r2SCAN with a full core hole run on amorphous In-Ga-Zn oxide (In:Ga:Zn = 10:1:1), O atom (of those within 4 Å) whose 1s level changes most at an O vacancy (charge +2) (remark: such values missed their lab check; a learned potential made the glass; some sites aren't minima in HSE06; some sites include a lasting rearrangement of the glass) finished: shift of the centroid of the O K-edge absorption (relative to the same atom without the defect, mean over 16 sites) = -0.16 eV, shift of the centroid of the O K-edge absorption (relative to the same atom without the defect, lowest of 16 sites) = -0.87 eV, shift of the centroid of the O K-edge absorption (relative to the same atom without the defect, highest of 16 sites) = 0.45 eV, scatter (1σ) of the shift of the centroid of the O K-edge absorption (over 16 sites) = 0.33 eV, shift of the centroid of the O K-edge absorption (relative to the same atom without the defect, mean over the 3 sites where it's bonded to 3 In and 1 Zn) = -0.54 eV, shift of the centroid of the O K-edge absorption (relative to the same atom without the defect, mean over the 6 sites where it's bonded to 4 In) = 0.00 eV
RPA+rSE@PBEsol//r2SCAN+rVV10 run on NH3/β-Si3N4(0001) with 6.0 Cl nm⁻² and 6.0 NH nm⁻², not dissociated, surface concentration 0.67E14 cm-2 (remark: not checked against measurements) finished: adsorption energy (negative if bound) = -0.17 eV
r²SCAN run on a-InGaZnO4 (cooling rate 270 K/ps), O atom (bonded to 1 In, 2 Ga and 1 Zn at 1.87 to 2.22 Å), quenched sample no. 5, free of defects (remark: such values missed their lab check; a learned potential made the glass) finished: quadrupole coupling C_Q of ¹⁷O = 4.02 MHz, field-gradient asymmetry η = 0.79
CCSD(T)//ωB97X-D3(BJ) run on MoOBr3 + Br⁻ channel of DEA to gaseous MoOBr4 (remark: not checked against measurements; some of this molecule's thresholds have a large triples correction) finished: thermochemical threshold energy at 0 K = -1.94 eV
HSE06 run on orthorhombic HZO (HfZrO4) (Cmmm, no. 65), In_Hf, using elemental reference phases for the atomic chemical potentials (remark: a lower state may be missing; a hybrid suits this metal reservoir poorly; not checked against measurements) finished: formation energy with Fermi level in mid gap = 6.26 eV, most stable charge with Fermi level in mid gap = -1 e, formation energy with Fermi level at valence band top (charge +1) = 8.31 eV, formation energy with Fermi level at valence band top (charge 0) = 8.51 eV, formation energy with Fermi level at valence band top (charge -1) = 8.92 eV
ωB97X-D3(BJ) run on transition state of the gas-phase protolysis Ru(C2H5)Cp(CO)2 + HCl → RuCpCl(CO)2 + C2H6, 2-step reaction in the singlet state, step 1 finished: magnitude of the imaginary frequency = 1122 cm-1, Ru-H distance (additional bond between the two reactants) = 1.98 Å, Ru-H Mayer bond order (additional bond between the two reactants) = 0.16, total Hirshfeld charge on the first reactant's atoms = 0.41 e
B2GP-PLYP-D3(BJ)//ωB97X-D3(BJ) run on the gas-phase dissociative electron attachment e⁻ + SnCl4(PMe3) → SnCl3(PMe3) + Cl⁻ (remark: not checked against measurements) finished: thermochemical threshold energy at 0 K = -0.19 eV
ωB97M-V//ωB97X-D3(BJ) run on gaseous PbS, name: lead monosulfide (remark: not checked against measurements) finished: vertical ionization energy = 8.97 eV, adiabatic ionization energy = 8.70 eV, vertical electron affinity = 1.00 eV, adiabatic electron affinity = 1.13 eV, anion vertical detachment energy = 1.20 eV
BEEF-vdW + harmonic transition-state theory on rescaled rev-vdW-DF2 geometries and vibrations run on oxygen ingress at the (111) face of rhodium, initial state: most stable subsurface site down to 2.15 Å, final state: most stable site 2.15–4.3 Å deep, moving atom: the most weakly adsorbed of 6 O per cell (10.6 nm⁻²), others remain adsorbed (remark: not checked against measurements) finished: log10 of the rate constant in s⁻¹ (200 °C) = -6.8, log10 of the rate constant in s⁻¹ (300 °C) = -3.3, log10 of the rate constant in s⁻¹ (400 °C) = -0.9
ωB97X-D3(BJ) run on gaseous Zn(OiPr)2⁺, doublet, cation of: diisopropoxozinc finished: shortest Zn-O distance (center to ligand) = 1.743 Å, longest Zn-O distance (center to ligand) = 1.889 Å, O-Zn-O angle = 172 degrees
r2SCAN+rVV10 run on amorphous WO3 with 4.1 OH per nm² (a model of tungsten's native oxide), reaction O-H* + Ru(tmm)(CO)3 → O-Ru(CO)3(tmm·H)* (Ru(tmm)(CO)3 = tricarbonyl(trimethylenemethane)ruthenium) at a full inhibitor layer of acetic acid (bound by AcOH + OH* → C2H3O2* + H2O; 3.4 per nm²), 1.46 nm² cell (remark: an unconfirmed saddle; one patch of a glass that a learned potential made) finished: reacting H-C distance at the transition state = 1.39 Å, reacting Ru-O distance at the transition state = 3.37 Å, reacting O-H distance at the transition state = 1.31 Å, reacting Ru-C distance at the transition state = 2.36 Å
ωB97M-V//r2SCAN+rVV10 run on clean GaN(0001) with a 2×2 Ga-adatom reconstruction, reaction Al(CH3)3(g) → Al(CH3)2* + CH3* (dissociative adsorption; Al(CH3)2 goes to the Ga rest atom and CH3 to the Ga adatom) at an adatom and the nearest rest atom (bare Ga and bare Ga), slab model with a 1.05 nm² lateral cell (remark: not checked against measurements) finished: reaction energy (from the separated reactants to the product) = -2.07 eV
RPBE run on the asymmetric 52.2° grain boundary (3 -4 0)/(2 -11 10) (Σ75) in CsCl-type NiAl (remark: not checked against measurements; may depend on the cell's size) finished: grain boundary energy = 1.08 J/m²
RPBE run on Ag adatom on Ir(111) (remark: the same calculation in r2SCAN+rVV10 missed its lab check on metal adatoms) finished: adsorption energy from the free atom (negative if bound) = -2.042 eV
PBEsol ΔSCF on r2SCAN+rVV10 geometries run on clean GaAs(110), C atom (in CH3; bonded to 3 H, and to Ga of the surface) of reacted GaMe3 (split into C2H6Ga (on As) and CH3 (on Ga)), coverage = 0.74/nm2 (remark: not checked against measurements; other products may be lower) finished: core-level C 1s binding-energy shift (relative to C bonded to 3 H and Ga in gaseous GaMe3) = -1.57 eV
optB88-vdW//rev-vdW-DF2 run on decomposition of surface-bound H2O to surface-bound OH and hydrogen adatom on Ru(10-11) (remark: the same calculation in rev-vdW-DF2 missed its lab check) finished: activation barrier from the adsorbed reactant = 0.68 eV, energy of the transition state relative to the gas-phase reactant = 0.02 eV
r2SCAN+rVV10 run on hydroxylated anatase TiO2(001) with 4.7 terminal OH/nm² after adsorption of 0.8 HF/nm², periodic surface cell, 1.28 nm² in area (remark: a rebuilt layer, which a real surface needn't reach) finished: mean Bader charge before the modification (surface Ti bonded to 1 F of the added atoms) = 2.32 e, mean Bader charge after the modification (surface Ti bonded to 1 F of the added atoms) = 2.34 e, mean length of the intact back bonds to O before the modification (surface Ti bonded to 1 F of the added atoms) = 1.958 Å, mean length of the intact back bonds to O after the modification (surface Ti bonded to 1 F of the added atoms) = 1.966 Å
LAK run on Ga (Cmcm) (remark: not checked against measurements; the lattice has imaginary phonons at 295 K in one or more functionals) finished: Fermi surface area summed over both spins = 41.6 Å⁻², mean Fermi velocity = 16.8 ×10⁵ m/s, density of states at the Fermi level = 0.300 states/(eV atom)
PBEsol ΔSCF on r2SCAN+rVV10 geometries run on Si0.5Ge0.5(100)-(2×1), with one H on each dimer atom, F atom (in C5H3F6O2; bonded to C; one of 6 alike) of reacted hexafluoroacetylacetone (enol) (turned into C5H3F6O2 (with H from the slab, on Si)), coverage 0.82 per nm² (remark: its lab check passed, but had no case like this; one random arrangement of the alloy; other products may be lower) finished: core-level F 1s binding energy (from the vacuum level of the adsorbate-free surface, calibrated to one measured line) = 692.74 eV
r2SCAN+rVV10 with HSE06 band edges run on monoclinic arsenic triselenide (As2Se3) (C2/m, no. 12), Ge_Se, at the 4i position with 3 As nearest neighbours at 2.64 Å on average (remark: a lower state may be missing; this method missed its lab check) finished: transition level above valence band (0/-2) = 0.49 eV, transition level below conduction band (0/-2) = 0.57 eV
LC-ωPBE-D3(BJ)/SMD//B3LYP-D4 run on rupture of the silicon–carbon bond of the low-k organosilicate model compound SiF3-CH3 by the F⁻ anion in an aqueous medium, no further explicit waters, etchant at 1 mol/L, associative path (remark: this method missed its lab check; no saddle was found, so a constrained structure stands in for it; in ωB97M-V/SMD it lies below a neighboring minimum, so is no barrier from that side; with so few waters the separated reactants lie too high, so the etchant seems too reactive) finished: Gibbs energy of the first transition state relative to the separated reactants (Si-F forms, 25 °C) = 19.3 kJ/mol
r2SCAN ΔSCF on r2SCAN+rVV10 geometries run on ZrO2(-111) (monoclinic, clean surface), Cl atom (bonded to 2 Zr of the surface) of reacted Cl2 (split into Cl (on O) and Cl (on Zr)), coverage = 0.75/nm2 (remark: not checked against measurements; other products may be lower) finished: core-level Cl 2p3/2 binding-energy shift (relative to Cl bonded to Cl in gaseous Cl2) = -4.69 eV, initial-state part of the Cl 2p3/2 shift (relative to Cl bonded to Cl in gaseous Cl2) = -2.50 eV, final-state (screening) part of the Cl 2p3/2 shift (relative to Cl bonded to Cl in gaseous Cl2) = -2.19 eV
PBEsol + Boltzmann transport run on MnP-type palladium monosilicide (Pnma, no. 62) (remark: the same calculation in r2SCAN missed its lab check) finished: phonon-limited resistivity at 373 K (along a) = 15.4 μΩ cm, phonon-limited resistivity at 373 K (along b) = 20.8 μΩ cm, phonon-limited resistivity at 373 K (along c) = 19.8 μΩ cm, phonon-limited resistivity at 373 K (averaged over directions) = 18.3 μΩ cm
r2SCAN + T-matrix and Boltzmann transport run on 4H-silicon carbide (P6_3mc, no. 186), Ni_C, 4H, [Ni_C(k)] = 1×10²⁰ cm⁻³, q = +2, Ni atom relaxed off-site, akin to an interstitial–vacancy complex, electron–phonon scattering not included (remark: this method missed its lab check on dopants that give free carriers; the defect's scattering is probably a little low) finished: lattice thermal conductivity at 300 K (perpendicular to c) = 138 W/(m K), lattice thermal conductivity at 300 K (along c) = 130 W/(m K)
ωB97M-V//ωB97X-D3(BJ) run on bimolecular gas-phase addition step H2 + RuO4 → RuO2(OH)2 (remark: not checked against measurements) finished: reaction enthalpy at 298 K = -288.2 kJ/mol, Gibbs energy of reaction at 100 °C and 1 bar = -254.3 kJ/mol, Gibbs energy of reaction at 200 °C and 1 bar = -244.9 kJ/mol, Gibbs energy of reaction at 300 °C and 1 bar = -235.5 kJ/mol, Gibbs energy of reaction at 400 °C and 1 bar = -226.0 kJ/mol
r²SCAN run on C (Fd-3m), intrinsic stacking fault on (111), with 2×10²⁰ free holes per cm³ (remark: not checked against measurements) finished: fault energy = 293 mJ/m²
LAK ΔSCF on r2SCAN geometries run on amorphous In-Zn oxide (In:Zn = 1:3), Zn atom (neighbours O at 1.94, 1.97, 1.99 and 2.09 Å; nearest metal Zn at 2.94 Å; 2.28 Å from the defect) at interstitial H (charge +1; as a hydroxyl; nearest metals Zn at 2.3 Å, Zn at 2.3 Å, Zn at 2.5 Å, Zn at 2.5 Å and In at 2.6 Å) (remark: not checked against measurements; a learned potential made the glass; without the cell's charged background, about 0.2 eV higher per unit of positive charge) finished: core-level Zn 2p binding-energy shift (relative to its element's mean in the defect-free film) = 0.42 eV
transition-state theory on rev-vdW-DF2//r2SCAN+rVV10 run on amorphous HfO2 with 6.7 OH per nm², reaction [C4H10O3P]H* + Hf(OtBu)4 → [C4H10O3P]Hf(OtBu)3* + tBuOH (Hf(OtBu)4 = tetrakis(tert-butoxo)hafnium) at a full inhibitor layer of butylphosphonic acid (bound by BuPO3H2 + OH* → PC4H10O3* + H2O; 3.3 per nm²), 1.19 nm² cell, gas at 10 Pa (remark: not checked against measurements; crowded by its periodic images; one patch of a glass that a learned potential made; with estimated vibrations) finished: log10 of the net rate per site in s⁻¹, ignoring competing reactions (150 °C) = -16.2, log10 of the net rate per site in s⁻¹, ignoring competing reactions (250 °C) = -14.4, log10 of the net rate per site in s⁻¹, ignoring competing reactions (350 °C) = -13.2
r2SCAN+rVV10//rev-vdW-DF2 run on *MoNI3 + *H → *MoNI2 + *HI over Mo/N-terminated β-phase Mo2N(001) (remark: this method puts whole depositions too far uphill; the program warned about an electronic state) finished: reaction energy (each species adsorbed separately) = 2.03 eV
r2SCAN-D4//ωB97X-D3(BJ) run on gas-phase insertion MoH2Cp2 + SiF2 → MoH(SiHF2)Cp2 (remark: the same calculation in ωB97M-V missed its lab check on transition metals' reaction enthalpies) finished: reaction enthalpy at 298 K = -207.8 kJ/mol
r²SCAN run on cubic ruthenium aluminide (RuAl) (Pm-3m, no. 221), Ta_Ru finished: relaxation volume (216-site supercell) = 7.3 Å³, distance from the defect atom to the nearest Al atom = 2.77 Å, Bader charge of the Ta defect atom = 0.79 e
HSE06 ΔSCF run on monoclinic HfO2(001) on amorphous SiO2, O atom (bonded to 1 Si at 1.57 Å and 1 Hf at 1.94 Å with an angle of 162°; 2.8 Å from the defect's centre; 0.7 Å into the amorphous SiO2 from the interface) at an O vacancy (charge 0; 1.8 Å into the monoclinic HfO2 from the interface) in a stack (remark: atoms' shifts narrowly missed their lab check; one small model of the interface; includes this model's interface dipole) finished: core-level O 1s binding-energy shift (relative to the mean line inside the monoclinic HfO2 without the defect) = -0.20 eV